Simulation summary

* IrBr3 in C2/m, holes: r²SCAN + SOC maximum PF/τ at 300 K 19 ×10¹⁰ W/(m K² s), maximum PF/τ at 600 K 21 ×10¹⁰ W/(m K² s), maximum PF/τ at 900 K 20 ×10¹⁰ W/(m K² s)
* La2NTeF in #119: r2SCAN most intense Raman peak 66 cm⁻¹, % of total integrated Raman intensity in the dominant peak 31, absolute Raman scattering efficiency of the strongest line 730 ×10⁻⁹ per cm per sr, combined scattering efficiency of all Raman-active modes 2400 ×10⁻⁹ per cm per sr, mean optical dielectric constant 6.96
* AlRhO3 in #194, conduction electrons: HSE06 + SOC maximum PF/τ at 300 K 26 ×10¹⁰ W/(m K² s), maximum PF/τ at 600 K 55 ×10¹⁰ W/(m K² s), maximum PF/τ at 900 K 67 ×10¹⁰ W/(m K² s)
* AmI2 in #14: r²SCAN+rVV10 Am phonon band center 59 cm⁻¹, I phonon band center 76 cm⁻¹
* Rb8I4Br3Cl in R-3m: r²SCAN+rVV10 F_vib(50 K) 10 meV/atom, F_vib(100 K) -1 meV/atom, F_vib(200 K) -39 meV/atom, F_vib(298 K) -90 meV/atom, F_vib(600 K) -290 meV/atom, F_vib(1000 K) -616 meV/atom
* Sr3Ga3Ge2SbO14 in #150, hole carriers: r²SCAN + SOC (remark: The holes are so heavy that they may hop rather than move in bands, which the calculation assumes) thermopower at 600 K for a doping level of 1e+18 cm⁻³ 820 μV K⁻¹, thermopower at 600 K for a doping level of 1e+19 cm⁻³ 622 μV K⁻¹, thermopower at 600 K for a doping level of 1e+20 cm⁻³ 423 μV K⁻¹, thermopower at 600 K for a doping level of 1e+21 cm⁻³ 223 μV K⁻¹
* Ag3AsO4 in #15: r²SCAN + SOC (remark: The undoped crystal's own electrons and holes change the coefficient by 10 μV/K or more up to 10¹⁹ per cm³ at 600 K and up to 10²⁰ at 900 K, and the second set's often at heavier doping and lower temperature too. Those values, of which some even have their sign reversed, hang on the gap, and on giving electrons and holes the same relaxation time. r2SCAN usually makes a gap too narrow. HSE06 gives these bands a gap of 1.28 eV) intrinsic S at 300 K -376 μV K⁻¹, intrinsic S at 600 K -239 μV K⁻¹, intrinsic S at 900 K -200 μV K⁻¹
* ScV2O6 in Cm: r²SCAN+U and HSE06 ε(0) 15.5